First-principles data

the reaction NH3* → NH2* + H* on Mo(110) precovered with 7.1 NH per nm², 1.12 nm² cell by harmonic transition-state theory on RPBE//rev-vdW-DF2 (remark: the layer has a lower arrangement that the search missed; counts from the reactant's rearranged layer; the search may have missed a lower arrangement of the layer; any barrier to entering the layer is left out) -> log10 γ (reaction probability per gas-phase collision with the surface, no blocking by the layer, 300 °C) -7.3
reaction Ru(PhEt)(chd)* → Ru(cyclo[CH2CHCHCHCHCH])(PhEt)* + H* on Ru(0001) precovered with 10.1 H per nm², 1.59 nm² cell, PhEt: ethylbenzene, chd: 1,3-cyclohexadiene by harmonic transition-state theory on rev-vdW-DF2 (remark: this method missed its lab check on clean surfaces' barriers; the search may have missed a lower arrangement of the layer; any barrier to entering the layer is left out; may be too fast, as any rise to the separated fragments isn't counted) -> log10 γ (reaction probability per gas-phase collision with the surface, no blocking by the layer, 300 °C) -0.6